Computed values

Mo on In's site in InAl3P4 (P-43m) (an ordered alloy) was studied in r²SCAN (remark: this charge state isn't settled), where its nearest-neighbour Mo–P distance, charge state 0 equals 2.43 angstrom and its off-center displacement of Mo (charge state 0) equals 0.08 angstrom.